monoclinic SnAu2CdO4 (space group P2/m); DFT-HSE06; theoretical bandgap energy: 0.8 eV
hexagonal BeSe (beryllium selenide) (space group P6_3/mmc); DFT-r2SCAN; theoretical bandgap energy: 0.8 eV [experiment: BeSe (F-43m): band gap = 4.2 eV]
Ga3Si6P3N16 (space group P1); r2SCAN, quasi-harmonic to first order; α_V/3 at 300 K (r2SCAN): 1.6 10⁻⁶/K; linear thermal expansivity α averaged from 300 K to 1000 K using the r2SCAN meta-GGA: 3.1 10⁻⁶/K; Grüneisen γ (300 K, r²SCAN): 0.48; (∂P/∂T)_V at 300 K (r2SCAN): 1.03 MPa/K; α_a (300 K, r2SCAN): 1.4 10⁻⁶/K; r2SCAN b-axis CTE at 300 K: 1.3 10⁻⁶/K
orthorhombic Al2GaF7 (space group Pmc2_1), (100) surface plane; DFT-r2SCAN (remark: may be polar); surface formation energy: 2.1 J/m2
cubic Nb13Ge3 (space group Fm-3), (321) surface plane; DFT-r2SCAN; surface formation energy: 2.4 J/m2
monoclinic BaTl2O4 (space group P2_1/m); r2SCANh; net magnetization: 0.0 μB per atom
Sb5Se8 (space group F-43m); r2SCAN+rVV10; crystal density: 5.10 g/cm3; energy relative to the most stable decomposition products: 93 meV per atom; E_coh: 2.92 eV atom⁻¹; electronic DOS g(E_F): 0.43 per eV per atom
tetragonal InBe2CuSe4 (space group I-42m), wavelength: 470, thickness: 400, diameter: 20, bias: 0.8, gap: HSE06, bands: semilocal; AMSET (on r2SCAN's bands); photodiode electron mobility μ_n: 388.2 cm²/Vs; mobility μ_p of holes in the photodiode material: 51.1 cm²/Vs